rhombohedral Li₄SrAs₂ (space group No. 166), substitutional S impurity at the As site, substitution level 1/14 by r²SCAN => lattice constant a 4.379 Å, lattice constant c 24.09 Å, mean distance from the doped site to its 7 nearest neighbours 2.699 Å, change in volume per atom -0.847 %
rhombohedral Sc₂AsO (space group No. 166) by r²SCAN => lattice constant a 3.512 Å, lattice constant c 17.32 Å